Simulation summary

We ran DD-RSH-CAM on an interstitial Ta atom (Taᵢ) in tellurobismuthite (Bi₂Te₃) (remark: a lower state may be missing; spin-orbit coupling matters here, and is left out; less sure for a partly filled d or f shell; a charge may not be stable; this method missed its lab check) and found that its trap level E_t − E_v (+3/+4) is 0.13 eV, its trap depth E_c − E_t (+3/+4) is 0.56 eV, its trap level E_t − E_v (+2/+3) is 0.45 eV, its trap depth E_c − E_t (+2/+3) is 0.24 eV, its trap level E_t − E_v (+1/+2) is 0.68 eV and its trap depth E_c − E_t (+1/+2) is 0.02 eV. We ran ωB97X-D3(BJ) on the pre-reactive complex for the protonolysis reaction Nb(OH)₂F₃ + H₂O → Nb(OH)₃F₂ + HF in the gas phase (S = 0) and found that its ΔS(298 K, 1 bar) relative to separated reactants is -138.9 J/(mol K) and its q_Hirshfeld (first reactant fragment) is -0.19 e. We ran LDA on PBEsol geometries on randomly distributed Sn_Si substitutional defects in orthorhombic NiSi (space group No. 62) (defect-to-lattice-site ratio 12.0:100, corresponding to 24% of the silicon positions) and found that its density of states at the Fermi level is 0.30 states/(eV atom). When a H–La defect pair (Hᵢ–La(Hf)) in hafnon (HfSiO₄) (charge +1, spin 1/2, about C1 symmetry, nucleus: O with 1 Si at 1.66 Å and 2 Hf at 2.19 to 2.30 Å, 2.24 Å from the atom with the most spin) is calculated with DD-PBE0 on HSE06 geometries (remark: the defect's images may have set the spin's place; the sign means little, as η is near 1), the ¹⁷O NQCC is 4.32 MHz. When I migration by the interstitial mechanism in HfN (space group Fm-3m) (at rest I takes a site of N and pushes that atom out, at the highest saddle for diffusion in three dimensions, I next to 4 N and 4 Hf, host N/Hf displaced off the lattice sites) is calculated with r²SCAN, the closest I-N contact is 2.31 angstrom, the closest I-Hf contact is 2.40 angstrom, the off-centre distance of iodine from the closest ideal hafnium site (vacated) is 1.25 angstrom and the distance from I to the nearest N vacancy is 1.5 angstrom. When Hf₀.₅Zr₀.₅O₂:Gd (Pca2₁, 12.5% cation-site substitution, 3.12% of O sites vacant for charge balance) (coherent with the (111) plane of the polar phase at +2% biaxial strain, in its own most stable orientation, one SQS supercell (Hf₁₄Zr₁₄Gd₄O₆₂)) is calculated with HSE06 on r2SCAN+rVV10 geometries (remark: not checked against measurements; the polar phase is strongly distorted; the best-oriented polar phase is strongly distorted; 4f levels left out), the HOMO offset relative to the polar Pca2_1 film, with levels aligned at the anions is 0.00 eV and the CBO with respect to the polar Pca21 film, aligned at the anions is 0.00 eV. We ran binary-encounter-Bethe (BEB) theory on Hartree-Fock orbitals with an ωB97M-V threshold on gaseous CoF2Cl (name: chlorodifluorocobalt) (remark: not checked against measurements) and found that its total electron ionization cross section at 15 eV is 0.249 Å². When AlN (P63mc) with Y on 2.78% of the Al sites (1.3×10²¹ cm⁻³) (periodic array of neutral dopants, at the undoped r2SCAN lattice, no spin-orbit coupling) is calculated with r²SCAN (remark: not checked against measurements), the VBM shift upon doping, with host-core alignment is -0.043 eV, the unfolded spectral weight of the valence band maximum is 95 %, the percentage contribution of yttrium to the valence band maximum (VBM) is 2.9 %, the energy shift of the bottom of the conduction band on doping, with the cores of the host atoms lined up is -0.038 eV, the spectral weight retained by the conduction band edge is 96 % and the Y character of the CBM is 2.9 %. When an Y–La defect pair (Y(Hf)–La(Hf)) in monoclinic HfO₂ (space group No. 14) (charge -1, spin 1/2, about C1 symmetry, nucleus: La with 7 O at 2.24 to 2.44 Å, part of the defect, 2.3 Å from the atom with the most spin) is calculated with PBEsol on HSE06 geometries (remark: this charge is never the stable one; the isotropic part lacks core polarization), the isotropic hyperfine constant a_iso of ¹³⁹La is 126 MHz and the lanthanum-139 axial hyperfine parameter b (with A∥ = a + 2b) is 59.9 MHz. We ran HSE06//r2SCAN+rVV10 on the removal of one surface atom as SnBr4(g) on initially bare (110) surface of rutile SnO₂ after exchanging 3.1 oxygen atoms per square nanometer for 2 bromine atoms apiece (simulation cell with a 1.29 nm² cross-section parallel to the surface) (remark: not checked against measurements; an upper bound; sensitive to the slab's thickness) and found that its minimum removal energy over the sites sampled, any ligands coming from the surface is 2.55 eV. We ran LAK on r2SCAN geometries on an In atom (bonded to 6 O at 2.11 to 2.34 Å) in non-crystalline In–Ga–Zn oxide with [In]:[Ga]:[Zn] = 10:1:1 (quenched structure 7, no defects) (remark: such values missed their lab check, which had only other elements; a learned potential made the glass) and found that its ¹¹⁵In C_Q is 226 MHz. When a Zn atom (bonded to 4 O; 3.59 Å from the defect) at interstitial H (charge -1; as a hydroxyl; nearest metals Zn at 2.4 Å, Zn at 2.5 Å, Zn at 2.6 Å, Zn at 2.6 Å and Ga at 3.2 Å) in amorphous gallium-zinc oxide (1:2 Ga:Zn) is calculated with r²SCAN (remark: not checked against measurements; a learned potential made the glass; metals trap two of the electrons, and in HSE06 such forms are almost never as stable as charge +1; includes a lasting rearrangement of the glass; without the cell's charged background, about 0.2 eV higher per unit of positive charge; with the core hole its sign may differ), the Zn 1s binding energy shift in the initial-state approximation, relative to the Zn mean in the pristine film is 0.63 eV and the initial-state Zn 1s core-level shift (CLS) from the same atom's binding energy in the pristine structure is 0.05 eV. When the reaction CH3CH2I* → CH3CHI* + H* on Mo(110) precovered with 2.3 acac per nm² (1.75 nm² cell, acac: acetylacetonate) is calculated with RPBE//rev-vdW-DF2 (remark: not checked against measurements; an adsorbed state may be short-lived; the layer has a lower arrangement that the search missed), the reaction energy for separately adsorbed reactants and products is 0.64 eV. When a vacancy–Si defect pair (V(Ga)–Si(Ga)) in 3C-GaP (charge +1, spin 3/2, about Cs symmetry, nucleus: Si with 4 P at 2.26 to 2.29 Å, part of the defect, 5.97 Å from the atom with the most spin) is calculated with r2SCAN on HSE06 geometries (remark: the ground state is unsure; the isotropic part lacks core polarization), the isotropic part of the ²⁹Si hyperfine tensor is -1.25 MHz and the axial spin-dipolar term b of the ²⁹Si A-tensor (A∥ = a_iso + 2b) is -0.44 MHz. When ZnO:As (P6₃mc) with [As] = 5.9×10²⁰ cm⁻³ (1.39% of Zn sites) (periodic neutral doping, host r2SCAN lattice, single mirror plane at the site, without spin-orbit coupling) is calculated with r²SCAN (remark: not checked against measurements; another form is close in energy, and other methods may prefer it), the carrier group velocity at the Fermi surface divided by that of the pristine host band, corrected for the array's zone folding is 0.94, the spectral weight of the band crossing E_F after unfolding is 93 %, the As contribution to the band at the Fermi level is 1.4 % and the host band weight on the substitution site before doping (at the Fermi surface) is 0.6 %. When the reaction Ru(EtCp)* → Ru(cyclo[C(CHCH3)CHCHCHCH])* + H* on Ru(10-11) is calculated with harmonic transition-state theory on r2SCAN+rVV10//rev-vdW-DF2 (remark: the same calculation in rev-vdW-DF2 missed its lab check on barriers; an adsorbate's ring lies on the surface, and has nearly left its metal), the log10 of the reverse rate coefficient in s⁻¹ per surface site at 300 °C, for unit coverages of the reacting species is 2.7.